{"compound": "ScPd2Sn0.25Al0.75", "space_group": "Fm-3m", "system": "disordered solid solution", "method": "r2SCAN", "ΔH_f [eV/atom]": -0.95}
{"compound": "Y0.75Mg0.25B2", "space_group": "P6/mmm", "system": "disordered solid solution", "method": "r2SCAN", "ΔH_f [eV/atom]": -0.49}
{"compound": "Rb2Ni(H2P2O7)2·2H2O", "space_group": "P-1", "method": "r²SCAN+U", "ΔH_f [eV/atom]": -1.93}
{"compound": "Gd0.25La1.75CuO4", "space_group": "I4/mmm", "system": "disordered solid solution", "method": "r2SCAN", "ΔH_f [eV/atom]": -2.87}
{"compound": "V15TiO24", "space_group": "P1", "method": "r²SCAN+U", "ΔH_f [eV/atom]": -2.56}
{"compound": "IrCuCa3O6", "space_group": "C2/c", "method": "r2SCAN", "ΔH_f [eV/atom]": -2.15}
{"compound": "GaP0.491As0.509", "space_group": "F-43m", "system": "disordered solid solution", "method": "r2SCAN", "ΔH_f [eV/atom]": -0.48}
{"compound": "IrBiS2", "space_group": "P3m1", "method": "r²SCAN+rVV10", "ΔH_f [eV/atom]": -0.37}
{"compound": "V5Ti3MgO16", "space_group": "P1", "method": "r2SCAN", "ΔH_f [eV/atom]": -2.86}
{"compound": "3R-niobium diselenide", "method": "r²SCAN+rVV10", "ΔH_f [eV/atom]": -1.01}
{"compound": "AlGaAg2Te4", "space_group": "I-4", "method": "r²SCAN+rVV10", "ΔH_f [eV/atom]": -0.35}
{"compound": "Li5TaO5", "space_group": "C2/m", "method": "r2SCAN", "ΔH_f [eV/atom]": -2.53}
{"compound": "LaV0.5Ti0.5O3", "space_group": "Pnma", "system": "disordered solid solution", "method": "r²SCAN+U", "ΔH_f [eV/atom]": -3.44}
{"compound": "germanium difluoride (GeF2)", "space_group": "Pnma", "method": "r²SCAN+rVV10", "ΔH_f [eV/atom]": -2.19, "measured": "GeF2 (P212121): formation enthalpy -2.2745 eV/atom (298 K)"}
{"compound": "2H-copper scandium oxide", "space_group": "P6_3/mmc", "method": "r2SCAN", "ΔH_f [eV/atom]": -2.59}
{"compound": "TaTi3S8", "space_group": "R-3m", "method": "r²SCAN+rVV10", "ΔH_f [eV/atom]": -1.44}